Simulation summary

YGaN₂ [R3̄m]
functional: PBEsol
remark: without LO-TO splitting
highest phonon wavenumber at q = 0 (without LO–TO splitting): 585 cm⁻¹